Calculated properties

Li2ZnSe2 (P-4m2)
functional: r2SCAN+rVV10
formation energy: -1.15 eV/atom

Lu2RuAl (Amm2)
functional: RPA on RPBE's orbitals, for r2SCAN's lowest face
surface energy by the RPA: 1.21 J/m²